Simulation summary

| Compound | Case | Functional | Remark | Result |
|---|---|---|---|---|
| amorphous Ga-Zn oxide (Ga:Zn = 5:1) | - | r2SCAN | a learned potential made the glass | average Ga-O bond length 1.896 angstrom; average Zn-O bond length 2.028 angstrom; ⟨CN⟩ of Ga 4.42; ⟨CN⟩ of Zn 4.33; ⟨CN⟩ of O 3.11 |
| solid Ga2(dmap)2(Me)4 | molecular crystal, SG P21/c, 4 f.u./primitive cell, hypothetical packing from the In analog, disordered structure modeled as ordered | rev-vdW-DF2 | - | average Ga–O bond length 2.034 angstrom; average Ga–C bond length 1.984 angstrom; average Ga–N bond length 2.532 angstrom; closest approach of hydrogen atoms in different molecules 2.13 angstrom; shortest intermolecular d(C···H) 2.73 angstrom; closest approach of carbon atoms in different molecules 3.73 angstrom |